| Formula | Space group | System | measured | Method | Remark | Result |
|---|---|---|---|---|---|---|
| W8CoNiSi2 | P422 | - | - | revPBE | - | calculated band gap 0.0 eV |
| RuIr2Co | C2/m | -1.6% biaxial strain in the (001) plane | - | DFT (PBE) | - | lattice constant a 8.701 Å; lattice constant b 2.646 Å; lattice constant c 4.658 Å; density 17.10 g/cm³; mean distance to the nearest neighbour 2.628 Å; shortest distance from Ir to its first shell of neighbours 2.626 Å |
| rhombohedral K₄PCl | R3̄m | - | - | r2SCAN meta-GGA | - | volume 38 Å³/atom |
| W3Ag | R-3m | - | - | MACE-MPA-0 (machine-learned potential) | - | shear modulus (Hill average) 70.04 GPa; Young's modulus (Hill average) 192.5 GPa; elastic constant C11 376.3 GPa; elastic constant C12 169.7 GPa; elastic constant C13 181.9 GPa; elastic constant C33 489.6 GPa |
| rhombohedral Sb | R-3m | -0.5% biaxial strain in the (0001) plane | - | SCAN | doubtful | density of states within about 0.2 eV of the Fermi level 0.076 states/eV per atom |
| cubic GeTe | - | - | GeTe (R3m): optical gap = 0.8 eV (crystalline, approximate absorption edge, probably Burstein-shifted above the true gap) | HSE06 hybrid DFT | - | calculated band gap 0.3 eV |
| monoclinic Al₄AsSb₃ | Cm | (010) biaxial strain, ε = +0.75% | - | PBE0 | - | calculated smallest direct gap 2.052 eV |
| rhombohedral Al₅AsSb₄ | R3m | (0001) biaxial strain, ε = -1% | - | DFT (PBEsol) | - | calculated smallest direct gap 0.428 eV |